r2SCAN+rVV10 run on CuIrSr6 in C2/m finished: imaginary part of the interband dielectric function at 0.5 eV = 44, imaginary part of the interband dielectric function at 0.75 eV = 32, imaginary part of the interband dielectric function at 1 eV = 24, imaginary part of the interband dielectric function at 1.25 eV = 21, imaginary part of the interband dielectric function at 1.5 eV = 15, imaginary part of the interband dielectric function at 2 eV = 8.5
r²SCAN run on CaCuIrSi2 in I-4m2 finished: imaginary part of the interband dielectric function at 3 eV = 7.4, imaginary part of the interband dielectric function at 5 eV = 6.6
r²SCAN run on Hf3Ni2Cu in Cmmm finished: imaginary part of the interband dielectric function at 3 eV = 8.9, imaginary part of the interband dielectric function at 5 eV = 12
r²SCAN run on CuHoSi in P6_3/mmc finished: imaginary part of the interband dielectric function at 0.5 eV = 6.6, imaginary part of the interband dielectric function at 0.75 eV = 11, imaginary part of the interband dielectric function at 1 eV = 67, imaginary part of the interband dielectric function at 1.25 eV = 36, imaginary part of the interband dielectric function at 1.5 eV = 25, imaginary part of the interband dielectric function at 2 eV = 14
r2SCAN+rVV10 run on IrAsTe4 in P2/m finished: imaginary part of the interband dielectric function at 0.5 eV = 41, imaginary part of the interband dielectric function at 0.75 eV = 20, imaginary part of the interband dielectric function at 1 eV = 26, imaginary part of the interband dielectric function at 1.25 eV = 21, imaginary part of the interband dielectric function at 1.5 eV = 21, imaginary part of the interband dielectric function at 2 eV = 31
r²SCAN run on ordered W0.5Mo0.5NiP2 in P-6m2 finished: imaginary part of the interband dielectric function at 3 eV = 17, imaginary part of the interband dielectric function at 5 eV = 12
r2SCAN+rVV10 run on AuSr2Te in Cmcm finished: imaginary part of the interband dielectric function at 3 eV = 7.9, imaginary part of the interband dielectric function at 5 eV = 5.3
r²SCAN run on GaPtRhZr in I-4m2 finished: imaginary part of the interband dielectric function at 0.5 eV = 52, imaginary part of the interband dielectric function at 0.75 eV = 32, imaginary part of the interband dielectric function at 1 eV = 24, imaginary part of the interband dielectric function at 1.25 eV = 25, imaginary part of the interband dielectric function at 1.5 eV = 23, imaginary part of the interband dielectric function at 2 eV = 27
r²SCAN run on AgAl3Ge2Y3 in P-62m finished: imaginary part of the interband dielectric function at 3 eV = 18, imaginary part of the interband dielectric function at 5 eV = 6.8
r²SCAN run on Ag9CaLa2 in R-3m finished: imaginary part of the interband dielectric function at 0.5 eV = 111, imaginary part of the interband dielectric function at 0.75 eV = 68, imaginary part of the interband dielectric function at 1 eV = 44, imaginary part of the interband dielectric function at 1.25 eV = 36, imaginary part of the interband dielectric function at 1.5 eV = 24, imaginary part of the interband dielectric function at 2 eV = 12
r2SCAN+rVV10 run on La3ZnN in R-3c finished: imaginary part of the interband dielectric function at 0.5 eV = 56, imaginary part of the interband dielectric function at 0.75 eV = 40, imaginary part of the interband dielectric function at 1 eV = 37, imaginary part of the interband dielectric function at 1.25 eV = 28, imaginary part of the interband dielectric function at 1.5 eV = 21, imaginary part of the interband dielectric function at 2 eV = 18
r²SCAN run on Al4CaGa2 in P4_2/mnm finished: imaginary part of the interband dielectric function at 0.5 eV = 40, imaginary part of the interband dielectric function at 0.75 eV = 52, imaginary part of the interband dielectric function at 1 eV = 68, imaginary part of the interband dielectric function at 1.25 eV = 66, imaginary part of the interband dielectric function at 1.5 eV = 62, imaginary part of the interband dielectric function at 2 eV = 35